With optB86b-vdW, we obtain for monolayer PtSSe on monolayer ZrS2, Se-Pt-S from the bottom, in AbC CbA stacking (stacking written from the bottom layer up, anion sites capitalized, lattice mismatch fully accommodated by strain) (remark: not checked against measurements) a ΔV (top vacuum − bottom vacuum) of -457.9 mV.
Calculations on ZrSe2 with a parallel CdCl2 layer on top displaced halfway from AbC AbC to AbC BcA registry (stacking written from the bottom layer up, anion sites capitalized, lattice mismatch fully accommodated by strain) with optB86b-vdW (remark: not checked against measurements) yield a ΔV (top vacuum − bottom vacuum) of 58.4 mV.
Calculations on a bilayer of BiTeI (Te-Bi-I from the bottom) midway between AbC AbC and AbC BcA stacking (sites labeled bottom to top, uppercase for anions and lowercase for cations) with HSE06-D3(BJ) on r2SCAN+rVV10 geometries (remark: not checked against measurements) yield a ΔV (top vacuum − bottom vacuum) of -899.4 mV.
Calculations on a bilayer of GaSe-type GaInS2 (S-In-Ga-S from the bottom) on HfSe2 in AbC BccB stacking (sites lettered from the bottom, anions in capitals, strained to a common lattice) with HSE06-D3(BJ) on r2SCAN+rVV10 geometries (remark: not checked against measurements) yield a ΔV (top vacuum − bottom vacuum) of 357.6 mV.
Calculations on a bilayer of GaSe-type Ga2SSe (S-Ga-Ga-Se from the bottom) in AbbA BccB stacking (sites lettered from the bottom, anions in capitals) with rev-vdW-DF2 in Quantum ESPRESSO on VASP's geometries (remark: not checked against measurements; a Janus layer's step is sensitive to this code's pseudopotentials) yield a ΔV (top vacuum − bottom vacuum) of 342.3 mV.
With HSE06-D3(BJ) on r2SCAN+rVV10 geometries, we obtain for a bilayer of H-MoSTe (Te-Mo-S from the bottom) on MoSe2 in AbA AbA stacking (stacking written from the bottom layer up, anion sites capitalized, lattice mismatch fully accommodated by strain) (remark: not checked against measurements) a ΔV (top vacuum − bottom vacuum) of -1532.0 mV.
Calculations on the SMoSe/SeMoS bilayer of Janus MoSSe in the AbA BcB configuration (out-of-plane pressure of 8 GPa, stacking labeled bottom to top, anions in uppercase) with HSE06-D3(BJ) on r2SCAN+rVV10 geometries (remark: not checked against measurements) yield a ΔV (top vacuum − bottom vacuum) of -107.3 mV.
With HSE06-D3(BJ) on r2SCAN+rVV10 geometries, we obtain for a bilayer of GaSe-type Ga2SSe (S-Ga-Ga-Se from the bottom) on GaS in AbbA BccB stacking (stacking written from the bottom layer up, anion sites capitalized, lattice mismatch fully accommodated by strain) (remark: not checked against measurements) a ΔV (top vacuum − bottom vacuum) of 208.8 mV.
With optB86b-vdW, we obtain for a bilayer of GaSe-type Ga2SeTe (Se-Ga-Ga-Te from the bottom) in AbbA AccA stacking (sites labeled bottom to top, uppercase for anions and lowercase for cations) (remark: not checked against measurements) a ΔV (top vacuum − bottom vacuum) of 709.4 mV.
With HSE06-D3(BJ) on r2SCAN+rVV10 geometries, we obtain for PtSSe (S-Pt-Se from the top) on GaS in the AbbA BaC stacking (stacking written from the bottom layer up, anion sites capitalized, lattice mismatch fully accommodated by strain) (remark: not checked against measurements) a ΔV (top vacuum − bottom vacuum) of -819.2 mV.
Calculations on a 5-layer stack of H-MoTe2 in AbA CaC AbA BcB CaC stacking (sites labeled bottom to top, uppercase for anions and lowercase for cations) with HSE06-D3(BJ) on r2SCAN+rVV10 geometries (remark: not checked against measurements) yield a ΔV (top vacuum − bottom vacuum) of -108.1 mV and a 2D electric polarization along the upward surface normal of -0.957 pC/m.
With optB86b-vdW, we obtain for a bilayer of SnSSe (S-Sn-Se from the bottom) on GaSe in AbbA CaB stacking (sites lettered from the bottom, anions in capitals, strained to a common lattice) (remark: not checked against measurements) a ΔV (top vacuum − bottom vacuum) of 253.1 mV, an ω_shear (rigid layers) of 14.9 cm^-1 and a LB mode frequency (rigid-layer approximation) of 26.6 cm^-1.